crystal; space group; system; theory; mean density of states in a window of roughly ±0.4 eV centred on E_F [states/eV per atom]
AlInZr₂; P4/mmm; Cd(Al) center, site fraction 1/8; v2-sregTM; 0.680